DFT results

HSE06 (partly with r2SCAN force constants) + T-matrix and Boltzmann transport predicts that Nb on In's site in ZnInGaO4 [R3m] (ordered model, charge +2, no free-carrier scattering, 1e20 defects/cm³, 300 K, relaxation-time approximation) (remark: the same calculation in r2SCAN missed its lab check on dopants that give free carriers; the defect's scattering is probably a little low; the change in the bonds probably reaches beyond the atoms calculated; the real, disordered material conducts heat much less well) has a phonon mean free path (below which 50% of the heat is carried) of 180 nm.